| crystal | system | method | remark | imaginary vibrational frequency of H in the fixed host (lowest of three modes) [cm⁻¹] | vibrational frequency of H in the fixed host (middle of three modes) [cm⁻¹] | vibrational frequency of H in the fixed host (highest of three modes) [cm⁻¹] |
|---|---|---|---|---|---|---|
| excess hydrogen atom in a-Ru72B28 | saddle point that sets the percolation threshold energy in one cell, nearby Ru at 1.67, 1.69 and 1.75 Å | r2SCAN | a learned potential made the glass | 648 | 1435 | 1921 |